DFT results

When cubic zirconium(III) nitride is calculated with DFT (PBEsol), the formation energy per atom is -1.97 eV per atom. Experiment gives ZrN (Fm-3m) a formation enthalpy of -365.5 kJ/mol (298 K).
When YScAl2O6 (P-3m1) is calculated with r2SCAN meta-GGA, the formation energy per atom is -3.58 eV per atom.
We ran DFT (PBEsol) on AuAsZr₂O₆ (P4/mmm, no. 123) and found that its formation energy per atom is -1.78 eV per atom.
We ran DFT (PBEsol) on BiAlO₃ (R3m, no. 160) and found that its formation energy per atom is -2.20 eV per atom.
We ran MACE-MPA-0 (machine-learned potential) on columbium carbide (P6₃/mmc, no. 194) and found that its formation energy per atom is -0.42 eV per atom. Measurements on NbC (Fm-3m) find a formation enthalpy of -33.2 kcal/mol (298 K).
We ran DFT (PBE) on Hf3ZrN2 (Amm2) (remark: doubtful: it includes the strain energy of another functional's geometry) and found that its formation energy per atom is -1.21 eV per atom.
When GaB₆As₅Sb₂ (R3m, no. 160) is calculated with r2SCAN meta-GGA (remark: doubtful: it includes the strain energy of another functional's geometry), the formation energy per atom is 0.09 eV per atom.
We ran PET-OMat-S (machine-learned potential) on MgPd5P (P4/mmm) and found that its formation energy per atom is -0.60 eV per atom.
When ordered PbHf₀.₅Ti₀.₅S₃ (Pmm2, no. 25) is calculated with r2SCAN meta-GGA (remark: doubtful: it includes the strain energy of another functional's geometry), the formation energy per atom is -1.14 eV per atom.
We ran DFT-LDA on SnGeSTe (R3m) (remark: doubtful: it includes the strain energy of another functional's geometry) and found that its formation energy per atom is -0.27 eV per atom.
When ScInAl₂As₄ (I4/mmm, no. 139) is calculated with r2SCAN meta-GGA, the formation energy per atom is -0.46 eV per atom.
When CsRbGe2Cl6 (Pm) is calculated with r2SCAN meta-GGA (remark: doubtful: it includes the strain energy of another functional's geometry), the formation energy per atom is -1.52 eV per atom.
We ran PBE+U on Eu₂Pt₉Ga (Cmmm, no. 65) and found that its formation energy per atom is -0.62 eV per atom.
We ran rev-vdW-DF2 on ZrTaNb₂N₄ (P3m1, no. 156) (remark: doubtful: it includes the strain energy of another functional's geometry) and found that its formation energy per atom is -1.40 eV per atom.
We ran DFT (PBE) on ordered Al₀.₅In₀.₅N (P4/mmm, no. 123) and found that its formation energy per atom is -0.16 eV per atom.
We ran DFT (PBE) on Sc₃AlIn₂N₆ (C2/m, no. 12) (remark: doubtful: it includes the strain energy of another functional's geometry) and found that its formation energy per atom is -0.97 eV per atom.